Simulation summary

Compound, Symmetry, Case, Functional, Result
GdRhIn5, P4/mmm, -, r2SCAN meta-GGA, density 8.62 g cm⁻³; decomposition energy ΔE_d (compound minus competing phases) -26 meV per atom; atomisation energy per atom 3.61 eV per atom; DOS(E_F) 0.31 per eV per atom
RbBaTaS4 (rubidium barium tantalum sulfide), Pnma, -, HSE06 hybrid DFT, "calculated smallest direct band-gap energy E_g,dir 3.42 eV; calculated electronic band gap E_g with SOC included 3.41 eV"
Cu2CrSe4 (copper chromium selenide), P-42m, -, DD-r²SCANH with spin-orbit coupling, calculated bandgap 0.78 eV
TaMoC, C2/m, "neutral C vacancy, C-rich", r2SCAN meta-GGA, E_form 2.23 eV
intermetallic MnNi4Zn3, R-3m, -, r2SCAN meta-GGA, bulk modulus K 164 GPa
Ta2NbB2 (tantalum niobium boride), P4/mbm, (100) slab, r2SCAN meta-GGA, workfunction 4.12 eV
Lu2MnCo2, Immm, -, r2SCAN meta-GGA, density 9.94 g cm⁻³; decomposition energy ΔE_d (compound minus competing phases) 39 meV per atom; atomisation energy per atom 4.43 eV per atom; DOS(E_F) 0.59 per eV per atom
intermetallic In3Sn(100) surface, C2/m, -, RPBE, surface energy σ 0.22 J m-2